Calculated properties

Q: What does r²SCAN give for Y₄PdPt₂ (R-3m)?
A: The interband ε2 (0.5 eV) is 69, the interband ε2 (0.75 eV) is 41, the interband ε2 (1 eV) is 29, the interband ε2 (1.25 eV) is 19, the interband ε2 (1.5 eV) is 16 and the interband ε2 (2 eV) is 8.1.

Task: estimate the r²SCAN result for YRhPdSn (F-43m).
Answer: interband ε2 (0.5 eV) 39, interband ε2 (0.75 eV) 20, interband ε2 (1 eV) 20, interband ε2 (1.25 eV) 12, interband ε2 (1.5 eV) 18 and interband ε2 (2 eV) 11

Q: What does r²SCAN give for Sc2Ir4GaSi3 (P-4m2)?
A: The interband ε2 (3 eV) is 16 and the interband ε2 (5 eV) is 7.2.

Q: What does r²SCAN give for Ca3MgSn12 (P4/mmm)?
A: The interband ε2 (3 eV) is 7.4 and the interband ε2 (5 eV) is 4.3.